Relaxed structures from a DFT study of these cases:
- an O vacancy with added N near the interface of monoclinic HfO2(001) on amorphous SiO2
- an O vacancy near the interface of monoclinic HfO2(001) on amorphous SiO2

They can include metastable forms and reference structures, such as a clean host or a free molecule. Learned potentials proposed many of the starting structures, and made any amorphous part.

A periodic cell (Hf50NO177Si39, charge +3), relaxed in HSE06:
267
Lattice="11.4649 0 0 0.1224 11.5557 0 0 0 26.6217" pbc="T T T"
O 0.533 4.102 0.042
O 10.475 1.864 0.093
O 2.89 8.659 0.089
O 7.947 8.86 0.1
O 3.438 11.338 0.099
O 1.203 6.757 0.232
O 6.117 4.154 0.3
O 2.776 2.313 0.506
O 0.598 9.327 0.499
O 7.45 0.291 0.597
O 9.649 5.312 0.554
Hf 5.693 11.412 0.586
O 5.482 7.026 0.748
Hf 3.569 6.799 0.903
Hf 10.003 9.042 0.945
Hf 0.77 2.264 1.195
Hf 7.725 4.531 1.216
Hf 4.687 3.201 1.347
Hf 9.114 0.826 1.375
Hf 2.395 10.119 1.539
Hf 0.127 5.613 1.567
Hf 6.819 8.041 1.655
O 1.186 0.343 1.786
O 8.285 2.729 1.809
O 3.602 4.936 1.774
O 5.821 9.769 1.875
O 10.637 7.392 2.02
O 5.452 1.496 2.361
O 10.113 10.734 2.397
O 0.894 3.807 2.536
O 7.74 6.208 2.459
O 3.268 8.383 2.58
O 10.809 1.786 2.729
O 8.608 8.708 2.72
O 6.293 4.074 2.821
O 3.816 10.988 2.818
O 1.641 6.296 2.864
O 3.507 2.873 3.216
O 10.317 5.153 3.24
O 8.121 0.592 3.268
O 1.22 9.76 3.268
O 5.872 7.617 3.483
Hf 0.2 0.028 3.621
Hf 7.122 2.325 3.639
Hf 2.614 4.648 3.67
Hf 9.491 6.999 3.679
Hf 4.819 9.38 3.726
Hf 3.953 1.088 4.004
Hf 10.844 3.389 4.124
Hf 6.3 5.732 4.143
Hf 1.757 7.967 4.112
Hf 8.653 10.344 4.064
O 1.918 0.819 4.434
O 8.836 3.068 4.515
O 4.304 5.424 4.507
O 6.639 10.069 4.463
O 11.218 7.587 4.594
O 5.838 1.351 5.038
O 10.519 10.589 5.047
O 1.282 3.677 5.105
O 8.195 5.962 5.117
O 3.629 8.284 5.183
O 11.127 1.506 5.327
O 6.576 3.817 5.388
O 8.944 8.416 5.385
O 4.36 10.746 5.374
O 2.051 6.123 5.451
O 3.578 2.109 5.907
O 1.356 9.04 5.93
O 8.259 11.361 5.915
O 10.484 4.429 5.963
O 5.946 6.653 6.053
Hf 1.575 1.8 6.242
Hf 8.471 4.091 6.308
Hf 10.848 8.673 6.313
Hf 6.27 11.025 6.256
Hf 3.921 6.418 6.354
Hf 9.877 0.475 6.666
Hf 5.297 2.809 6.683
Hf 7.709 7.367 6.745
Hf 3.095 9.702 6.736
Hf 0.742 5.134 6.762
O 6.731 9.167 7.109
O 2.153 11.505 7.084
O 8.947 2.28 7.161
O 4.349 4.593 7.177
O 11.3 6.931 7.286
O 10.842 10.339 7.643
O 6.173 1.127 7.662
O 1.622 3.44 7.725
O 8.573 5.701 7.772
O 3.986 8.022 7.814
O 0.08 1.348 7.914
O 7.001 3.674 7.987
O 4.81 10.578 7.96
O 2.432 6.014 8.086
O 9.314 8.238 8.086
O 8.789 0.119 8.527
O 1.961 9.335 8.548
O 4.232 2.474 8.576
O 11.121 4.782 8.631
O 6.661 7.059 8.674
Hf 5.702 8.815 8.843
Hf 1.039 11.156 8.819
Hf 7.847 1.896 8.878
Hf 3.296 4.293 8.941
Hf 10.206 6.566 9.072
Hf 4.648 0.664 9.242
Hf 0.075 2.949 9.299
Hf 9.346 9.895 9.32
Hf 7.098 5.214 9.387
Hf 2.452 7.634 9.476
O 2.649 0.251 9.736
O 7.312 9.656 9.769
O 9.582 2.458 9.881
O 5.106 4.924 9.872
O 0.547 7.147 9.996
O 11.22 10.175 10.183
O 6.494 0.787 10.267
O 1.98 3.171 10.297
O 8.924 5.367 10.381
O 4.537 7.696 10.444
O 0.376 1.102 10.478
O 7.263 3.278 10.534
O 4.442 9.975 10.55
O 2.864 5.601 10.659
O 9.73 7.876 10.836
O 4.26 1.492 11.142
N 5.073 8.85 11.145
O 11.222 3.881 11.232
O 8.992 10.914 11.179
O 2.131 8.851 11.286
Hf 2.25 1.412 11.364
Hf 9.174 3.682 11.544
O 6.73 6.153 11.619
Hf 10.641 0.017 11.721
Hf 4.776 5.79 11.674
Hf 7.109 10.335 11.686
Hf 6.142 2.117 11.83
Hf 0.126 8.155 11.798
Hf 1.495 4.594 12.013
O 5.056 3.826 12.473
Hf 8.433 6.999 12.519
Hf 3.55 9.494 12.525
O 1.495 6.728 12.59
O 7.727 8.819 12.618
O 1.253 0.194 12.778
O 2.53 2.903 12.819
O 11.28 9.935 12.751
O 5.339 10.72 12.848
O 7.223 0.588 12.925
O 9.761 1.465 12.927
O 7.735 2.947 12.989
O 9.369 4.964 13.087
O 3.934 7.597 13.12
O 3.324 5.214 13.31
O 10.552 7.062 13.283
O 4.789 1.685 13.607
Si 3.954 3.231 13.564
Si 8.322 1.587 13.681
O 0.462 4.706 13.668
Si 2.699 6.669 13.677
Si 10.599 5.533 14.012
O 1.802 9.349 14.032
Si 0.765 10.774 14.051
Si 5.054 0.148 14.154
O 8.128 6.854 14.463
O 3.836 10.907 14.633
O 10.77 10.824 14.853
O 3.853 3.47 15.109
O 2.278 7.077 15.176
O 8.149 1.567 15.285
O 1.527 11.55 15.319
O 6.006 0.198 15.419
Si 1.711 8.549 15.533
O 10.436 5.324 15.593
O 9.026 9.011 15.688
Si 8.261 7.582 15.89
O 0.168 8.614 15.899
Si 10.422 9.73 16.001
Si 2.866 11 15.987
Si 6.843 1.315 16.273
O 5.977 2.678 16.433
Si 4.594 3.536 16.542
O 6.783 7.808 16.454
O 2.651 9.457 16.474
O 4.798 5.105 16.805
O 3.376 0.376 17.094
O 9.042 6.78 17.073
Si 10.295 5.769 17.155
O 10.453 10.391 17.444
O 3.528 2.933 17.577
O 0.189 6.52 17.61
O 7.167 0.696 17.712
O 4.572 7.645 17.668
Si 6.068 8.273 17.816
O 6.261 9.866 17.868
Si 4.226 6.085 17.975
O 2.649 5.902 18.146
Si 3.076 1.529 18.22
O 10.081 4.589 18.264
O 1.523 1.476 18.608
Si 7.077 10.972 18.729
Si 1.247 6.309 18.821
Si 10.162 10.523 19.028
O 6.669 7.679 19.201
O 8.553 10.534 19.224
O 5.029 5.622 19.288
O 4.043 1.294 19.45
O 10.752 0.314 19.528
O 1.439 7.666 19.647
Si 10.771 4.302 19.74
Si 0.459 1.372 19.842
O 0.679 5.158 19.787
O 10.844 9.293 19.824
O 11.162 2.77 19.974
O 6.135 11.23 20.006
Si 6.189 6.414 20.083
O 7.446 5.457 20.339
Si 0.798 8.868 20.488
O 1.887 10.076 20.454
Si 4.885 0.635 20.647
O 9.822 4.734 20.972
O 1.299 0.957 21.178
O 5.765 1.765 21.366
O 5.51 6.829 21.499
Si 8.352 4.945 21.574
Si 2.275 11.181 21.589
O 3.883 11.467 21.584
O 5.217 4.211 21.969
O 0.558 8.465 22.041
O 7.723 3.535 22.124
Si 6.207 2.978 22.305
Si 5.046 5.706 22.566
O 8.328 6.099 22.739
O 1.76 10.57 23.02
O 3.549 5.846 23.093
Si 0.77 9.314 23.398
O 5.994 2.4 23.815
O 5.999 5.816 23.869
Si 7.405 6.557 24.002
O 10.813 9.816 23.959
O 7.16 8.131 24.246
O 10.131 0.706 24.318
O 1.698 4.701 24.345
O 11.238 2.994 24.406
Si 3.216 5.169 24.528
O 8.302 10.396 24.472
O 3.484 1.414 24.571
O 1.344 8.383 24.591
Si 4.772 2.406 24.842
O 10.697 5.505 24.767
Si 9.824 10.767 24.78
O 4.123 3.871 24.898
Si 0.329 4.368 25.048
Si 11.079 1.626 25.193
Si 7.3 9.393 25.255
O 8.128 6.003 25.359
O 1.106 1.096 25.706
O 3.46 6.192 25.702
O 5.963 10.178 25.677
Si 9.678 6.208 25.789
Si 2.746 1.102 25.974
O 10.14 7.713 26.028
Si 1.392 8.228 26.184
O 5.189 1.821 26.327
O 9.971 10.781 26.408

A periodic cell (Hf50NO177Si39, charge +2, net moment 1 μB), relaxed in HSE06:
267
Lattice="11.4649 0 0 0.1224 11.5557 0 0 0 26.6217" pbc="T T T"
O 0.515 4.105 0.047
O 10.484 1.852 0.091
O 2.877 8.673 0.08
O 7.931 8.863 0.098
O 3.446 11.349 0.121
O 1.203 6.758 0.223
O 6.116 4.183 0.315
O 2.771 2.322 0.518
O 9.608 5.319 0.522
O 0.586 9.319 0.505
O 7.451 0.288 0.597
Hf 5.689 11.424 0.622
O 5.472 7.043 0.732
Hf 3.562 6.808 0.876
Hf 9.988 9.038 0.944
Hf 0.767 2.258 1.205
Hf 7.726 4.525 1.239
Hf 9.112 0.822 1.382
Hf 4.687 3.22 1.378
Hf 0.11 5.614 1.567
Hf 2.385 10.113 1.554
Hf 6.801 8.046 1.667
O 1.174 0.334 1.787
O 8.279 2.719 1.816
O 3.579 4.951 1.76
O 5.809 9.774 1.889
O 10.612 7.382 2.01
O 5.437 1.483 2.374
O 10.102 10.725 2.393
O 0.88 3.803 2.535
O 7.716 6.203 2.468
O 3.252 8.369 2.58
O 10.797 1.776 2.729
O 8.594 8.7 2.72
O 6.275 4.057 2.83
O 3.798 10.972 2.849
O 1.601 6.29 2.878
O 3.506 2.885 3.22
O 10.287 5.139 3.22
O 8.107 0.581 3.262
O 1.211 9.756 3.286
O 5.855 7.615 3.485
Hf 0.183 0.023 3.635
Hf 7.111 2.311 3.657
Hf 2.591 4.653 3.682
Hf 9.475 6.993 3.689
Hf 4.8 9.371 3.758
Hf 3.935 1.092 4.017
Hf 10.83 3.382 4.129
Hf 1.737 7.958 4.135
Hf 8.635 10.336 4.072
Hf 6.285 5.726 4.158
O 1.898 0.829 4.415
O 8.824 3.048 4.519
O 4.287 5.433 4.493
O 6.618 10.064 4.475
O 11.194 7.59 4.594
O 5.827 1.347 5.047
O 10.501 10.58 5.049
O 1.265 3.672 5.099
O 8.186 5.959 5.122
O 3.609 8.289 5.198
O 11.11 1.495 5.333
O 6.571 3.824 5.387
O 8.921 8.413 5.386
O 4.356 10.738 5.429
O 2.038 6.114 5.46
O 3.553 2.088 5.886
O 10.464 4.423 5.949
O 8.234 11.363 5.896
O 1.337 8.995 5.972
O 5.928 6.651 6.054
Hf 1.556 1.775 6.257
Hf 8.458 4.06 6.323
Hf 10.82 8.661 6.341
Hf 6.263 11.014 6.287
Hf 3.903 6.4 6.371
Hf 9.851 0.456 6.687
Hf 5.271 2.806 6.68
Hf 0.725 5.105 6.776
Hf 7.701 7.353 6.754
Hf 3.067 9.692 6.781
O 2.074 11.46 7.038
O 4.303 4.583 7.141
O 6.714 9.164 7.119
O 8.929 2.259 7.171
O 11.286 6.914 7.285
O 6.14 1.096 7.684
O 1.596 3.401 7.711
O 10.803 10.321 7.656
O 8.558 5.674 7.772
O 3.96 7.974 7.844
O 0.031 1.324 7.93
O 6.989 3.636 7.992
O 2.406 5.966 8.123
O 9.278 8.22 8.084
O 4.75 10.537 8.085
O 8.694 0.075 8.496
O 4.21 2.507 8.469
O 11.088 4.739 8.599
O 1.989 9.35 8.621
O 6.653 7.049 8.671
Hf 7.816 1.875 8.919
Hf 5.702 8.786 8.857
Hf 1.013 11.174 8.858
Hf 3.268 4.242 8.966
Hf 10.203 6.543 9.084
Hf 4.639 0.724 9.272
Hf 0.032 2.918 9.312
Hf 7.155 5.197 9.393
Hf 9.306 9.887 9.363
Hf 2.455 7.597 9.498
O 2.586 0.487 9.583
O 5.091 4.947 9.794
O 9.543 2.408 9.877
O 7.14 9.698 9.883
O 0.55 7.049 10.013
O 11.201 10.18 10.173
O 1.869 3.237 10.299
O 6.456 0.941 10.394
O 8.966 5.388 10.417
O 0.371 1.053 10.555
O 7.277 3.385 10.56
O 4.49 7.931 10.562
O 2.864 5.611 10.756
O 9.717 7.902 10.759
O 4.136 1.99 10.943
N 4.453 10.768 10.957
O 8.99 10.98 11.1
O 11.116 3.902 11.189
O 2.109 8.745 11.318
Hf 2.242 1.418 11.413
Hf 4.811 5.967 11.503
O 6.756 6.12 11.46
Hf 9.117 3.498 11.625
Hf 5.885 2.388 11.825
Hf 0.097 8.127 11.808
O 3.519 11.158 11.831
Hf 7.185 10.441 11.871
Hf 10.766 11.48 11.857
Hf 1.317 4.627 11.974
Hf 3.84 9.149 12.194
Hf 8.466 6.934 12.363
O 7.641 8.681 12.371
O 4.851 4.133 12.64
O 1.472 6.705 12.746
O 11.067 9.761 12.708
O 2.458 3.031 12.813
O 9.793 1.632 12.863
O 1.027 0.48 12.985
O 7.602 2.635 12.955
O 9.161 4.823 13.14
O 10.497 6.867 13.122
O 4.007 7.268 13.104
O 5.295 1.14 13.227
O 5.522 10.108 13.275
O 7.787 0.015 13.363
O 0.275 4.545 13.617
Si 3.638 3.736 13.691
Si 8.402 1.44 13.755
Si 2.652 6.687 13.841
Si 10.446 5.407 13.979
O 2.937 5.134 14.052
O 1.81 9.777 14.205
Si 5.401 11.441 14.25
O 8.215 6.924 14.363
Si 1.016 11.255 14.399
O 10.943 11.062 14.917
O 3.976 11.184 14.932
O 4.104 2.99 14.992
O 2.358 7.433 15.216
O 8.285 1.685 15.362
O 6.203 0.175 15.525
O 9.123 9.143 15.476
O 10.377 5.29 15.578
Si 1.752 8.873 15.6
O 1.615 0.412 15.664
Si 8.369 7.712 15.748
O 0.213 8.808 16.011
Si 10.453 9.888 15.966
Si 6.989 1.337 16.325
Si 3.062 11.216 16.25
O 6.904 7.924 16.356
Si 4.676 3.442 16.462
O 4.699 5.062 16.522
O 6.104 2.692 16.553
O 2.661 9.684 16.652
O 9.177 6.975 16.969
Si 10.325 5.849 17.104
O 10.267 10.515 17.419
O 3.576 0.393 17.505
O 3.575 2.986 17.536
O 0.283 6.51 17.501
O 4.689 7.6 17.517
Si 6.168 8.266 17.739
O 7.297 0.725 17.781
Si 4.292 6.043 17.777
O 6.347 9.852 17.914
O 2.731 5.947 18.115
O 10.059 4.73 18.27
Si 3.17 1.69 18.401
O 1.596 1.628 18.706
Si 1.308 6.351 18.745
Si 7.096 11.012 18.764
O 5.181 5.48 19
Si 10.134 10.607 19.028
O 6.734 7.589 19.105
O 8.546 10.596 19.374
O 10.784 0.387 19.481
O 1.446 7.719 19.575
O 4.086 1.698 19.706
Si 10.788 4.394 19.717
O 0.722 5.21 19.725
O 10.875 9.366 19.758
Si 0.46 1.457 19.86
Si 6.211 6.303 19.932
O 6.023 11.318 19.925
O 11.135 2.848 19.963
O 7.458 5.376 20.308
Si 0.816 8.916 20.435
O 1.901 10.129 20.44
Si 4.905 0.746 20.719
O 9.87 4.828 20.977
O 1.25 0.996 21.216
O 5.402 6.698 21.29
O 5.933 1.662 21.546
Si 8.388 4.987 21.568
Si 2.26 11.228 21.591
O 3.862 11.538 21.581
O 5.25 4.127 21.961
O 0.568 8.498 21.99
O 7.795 3.59 22.197
Si 6.301 2.971 22.388
Si 5.03 5.652 22.463
O 8.33 6.201 22.666
O 3.546 5.779 23.034
O 1.753 10.587 23.014
Si 0.76 9.325 23.369
O 5.997 5.876 23.741
O 6.073 2.474 23.924
Si 7.397 6.617 23.938
O 10.791 9.814 23.919
O 7.127 8.177 24.229
O 10.149 0.703 24.315
O 11.249 2.993 24.409
O 1.703 4.71 24.36
Si 3.225 5.182 24.509
O 8.293 10.417 24.477
O 3.528 1.435 24.596
O 1.323 8.399 24.578
O 10.695 5.505 24.757
Si 9.824 10.766 24.77
Si 4.803 2.442 24.892
O 4.133 3.897 24.922
Si 0.328 4.373 25.053
Si 11.094 1.623 25.194
O 8.122 6.031 25.275
Si 7.284 9.42 25.262
O 3.47 6.245 25.648
O 1.126 1.096 25.696
O 5.951 10.207 25.689
Si 9.656 6.215 25.758
Si 2.762 1.113 25.987
O 10.129 7.716 26.014
Si 1.38 8.233 26.175
O 5.194 1.847 26.376
O 9.977 10.769 26.396

A periodic cell (Hf50NO177Si39, charge +2, net moment 1 μB), relaxed in HSE06:
267
Lattice="11.4649 0 0 0.1224 11.5557 0 0 0 26.6217" pbc="T T T"
O 0.517 4.097 0.05
O 10.484 1.847 0.096
O 2.878 8.666 0.087
O 7.934 8.858 0.102
O 3.445 11.34 0.119
O 1.203 6.751 0.226
O 6.12 4.172 0.311
O 2.772 2.313 0.521
O 9.617 5.312 0.53
O 0.587 9.314 0.511
O 7.452 0.281 0.607
Hf 5.689 11.418 0.629
O 5.473 7.034 0.74
Hf 3.563 6.802 0.887
Hf 9.991 9.032 0.951
Hf 0.77 2.25 1.208
Hf 7.728 4.518 1.235
Hf 9.116 0.814 1.388
Hf 4.692 3.213 1.377
Hf 0.115 5.606 1.57
Hf 2.388 10.109 1.557
Hf 6.807 8.037 1.669
O 1.174 0.326 1.788
O 8.283 2.712 1.816
O 3.582 4.941 1.759
O 5.815 9.765 1.891
O 10.618 7.376 2.013
O 5.444 1.477 2.374
O 10.108 10.717 2.401
O 0.886 3.796 2.538
O 7.723 6.196 2.466
O 3.258 8.364 2.582
O 10.801 1.77 2.733
O 8.599 8.695 2.725
O 6.279 4.051 2.825
O 3.806 10.969 2.841
O 1.612 6.285 2.874
O 3.515 2.88 3.223
O 10.298 5.134 3.228
O 8.116 0.576 3.273
O 1.22 9.752 3.292
O 5.865 7.612 3.487
Hf 0.188 0.018 3.641
Hf 7.117 2.307 3.656
Hf 2.597 4.645 3.682
Hf 9.482 6.987 3.691
Hf 4.807 9.367 3.754
Hf 3.942 1.084 4.017
Hf 10.837 3.374 4.133
Hf 1.744 7.951 4.135
Hf 8.642 10.329 4.081
Hf 6.294 5.72 4.153
O 1.903 0.829 4.411
O 8.833 3.04 4.52
O 4.294 5.429 4.485
O 6.625 10.061 4.475
O 11.201 7.585 4.593
O 5.835 1.341 5.045
O 1.273 3.664 5.101
O 8.195 5.95 5.119
O 10.511 10.572 5.058
O 3.616 8.284 5.194
O 11.114 1.487 5.34
O 6.581 3.819 5.378
O 8.93 8.405 5.388
O 4.358 10.735 5.417
O 2.043 6.106 5.457
O 3.561 2.078 5.888
O 8.246 11.342 5.919
O 10.474 4.41 5.956
O 5.937 6.642 6.047
O 1.345 8.981 5.976
Hf 1.562 1.773 6.257
Hf 8.467 4.052 6.322
Hf 10.828 8.658 6.341
Hf 6.266 11.004 6.289
Hf 3.91 6.393 6.361
Hf 9.861 0.449 6.702
Hf 5.28 2.805 6.67
Hf 7.709 7.341 6.749
Hf 0.735 5.098 6.779
Hf 3.074 9.688 6.774
O 2.071 11.449 7.022
O 4.313 4.583 7.13
O 6.715 9.145 7.108
O 8.931 2.248 7.178
O 11.287 6.905 7.282
O 6.158 1.098 7.676
O 1.607 3.397 7.713
O 10.818 10.312 7.666
O 8.567 5.668 7.766
O 3.966 7.964 7.833
O 0.041 1.323 7.938
O 6.995 3.636 7.98
O 2.411 5.961 8.122
O 9.29 8.221 8.092
O 4.771 10.53 8.054
O 8.725 0.071 8.541
O 4.23 2.521 8.458
O 11.107 4.738 8.608
O 2.016 9.353 8.627
O 6.659 7.03 8.658
Hf 5.688 8.754 8.834
Hf 7.828 1.877 8.931
Hf 1.039 11.178 8.855
Hf 3.283 4.242 8.965
Hf 10.214 6.537 9.079
Hf 4.655 0.731 9.242
Hf 0.062 2.917 9.33
Hf 7.138 5.174 9.383
Hf 9.334 9.871 9.378
O 2.607 0.527 9.536
Hf 2.467 7.583 9.501
O 5.096 4.966 9.789
O 9.562 2.425 9.882
O 7.159 9.653 9.857
O 0.55 7.07 10.007
O 11.213 10.202 10.18
O 1.91 3.232 10.302
O 6.475 0.841 10.37
O 8.957 5.364 10.384
O 7.253 3.31 10.549
O 4.505 7.893 10.546
O 0.416 1.063 10.561
O 2.879 5.605 10.764
O 9.717 7.898 10.773
O 4.224 1.956 10.933
N 4.453 10.725 10.871
O 11.143 3.913 11.204
O 8.998 10.919 11.186
O 2.124 8.737 11.307
Hf 2.315 1.411 11.411
O 6.772 6.132 11.483
Hf 9.107 3.599 11.579
Hf 4.836 5.872 11.555
O 3.498 11.095 11.728
Hf 0.11 8.148 11.815
Hf 7.14 10.438 11.755
Hf 10.797 11.511 11.849
Hf 5.975 2.14 11.952
Hf 1.359 4.622 11.995
Hf 3.873 9.11 12.144
Hf 8.463 6.986 12.409
O 7.638 8.736 12.433
O 4.916 4.015 12.623
O 1.483 6.728 12.727
O 11.088 9.796 12.706
O 9.692 1.613 12.834
O 2.458 2.991 12.806
O 1.036 0.462 12.982
O 7.285 0.556 12.972
O 7.593 2.969 13.044
O 9.233 4.919 13.102
O 4.04 7.279 13.107
O 10.516 6.964 13.184
O 5.505 10.201 13.182
O 4.818 1.224 13.357
O 0.314 4.608 13.642
Si 8.293 1.64 13.686
Si 3.683 3.658 13.652
Si 2.673 6.682 13.809
O 2.994 5.117 13.862
Si 10.488 5.477 13.99
O 1.789 9.726 14.213
Si 5.259 11.453 14.239
O 8.199 6.948 14.393
Si 1.03 11.219 14.389
O 10.967 11.045 14.947
O 4.016 3.054 15.056
O 4.029 10.855 15.076
O 2.356 7.377 15.21
O 8.255 1.638 15.302
O 6.18 0.213 15.416
O 9.05 9.196 15.506
O 1.69 0.391 15.609
O 10.374 5.327 15.586
Si 1.684 8.798 15.589
Si 8.343 7.735 15.779
O 0.122 8.693 15.909
Si 10.441 9.858 15.96
Si 6.948 1.333 16.278
Si 3.026 11.104 16.302
O 6.873 7.899 16.387
O 6.092 2.701 16.515
Si 4.657 3.457 16.491
O 4.695 5.073 16.573
O 2.473 9.625 16.727
O 9.179 7.011 16.989
Si 10.32 5.874 17.115
O 10.341 10.457 17.432
O 3.539 0.332 17.53
O 0.278 6.525 17.527
O 3.591 2.953 17.575
O 4.655 7.613 17.554
O 7.263 0.708 17.723
Si 4.276 6.052 17.819
Si 6.137 8.27 17.761
O 6.313 9.859 17.902
O 2.716 5.934 18.146
O 10.048 4.744 18.273
Si 3.153 1.65 18.408
O 1.576 1.612 18.698
Si 7.083 11.012 18.738
Si 1.297 6.346 18.774
O 5.166 5.501 19.046
Si 10.14 10.585 19.03
O 6.712 7.616 19.134
O 8.541 10.594 19.323
O 10.772 0.373 19.491
O 1.439 7.71 19.607
O 4.058 1.66 19.719
Si 10.773 4.387 19.718
O 0.708 5.2 19.741
O 10.855 9.353 19.798
Si 0.448 1.448 19.861
O 6.036 11.327 19.921
O 11.117 2.837 19.952
Si 6.206 6.325 19.964
O 7.458 5.398 20.321
Si 0.805 8.909 20.46
O 1.887 10.123 20.452
Si 4.899 0.728 20.727
O 9.86 4.816 20.983
O 1.25 0.993 21.215
O 5.412 6.715 21.33
O 5.915 1.66 21.55
Si 8.381 4.984 21.578
Si 2.255 11.223 21.599
O 3.863 11.511 21.593
O 5.246 4.132 21.966
O 0.566 8.49 22.013
O 7.785 3.582 22.192
Si 6.29 2.969 22.389
Si 5.031 5.652 22.486
O 8.329 6.187 22.687
O 3.545 5.78 23.049
O 1.745 10.59 23.024
Si 0.759 9.324 23.385
O 5.998 5.859 23.767
O 6.068 2.473 23.925
O 10.79 9.809 23.936
Si 7.395 6.605 23.957
O 7.126 8.167 24.239
O 10.144 0.699 24.321
O 11.246 2.988 24.412
O 1.7 4.706 24.363
Si 3.221 5.176 24.52
O 8.292 10.411 24.482
O 3.526 1.429 24.597
O 1.327 8.396 24.588
O 10.693 5.498 24.761
Si 9.82 10.763 24.78
Si 4.8 2.436 24.896
O 4.127 3.89 24.931
Si 0.326 4.367 25.056
Si 11.092 1.617 25.198
O 8.121 6.025 25.296
Si 7.283 9.413 25.269
O 1.124 1.09 25.697
O 3.468 6.239 25.659
O 5.952 10.2 25.695
Si 9.66 6.21 25.768
Si 2.761 1.105 25.988
O 10.132 7.711 26.02
Si 1.382 8.227 26.183
O 5.194 1.838 26.377
O 9.975 10.767 26.406
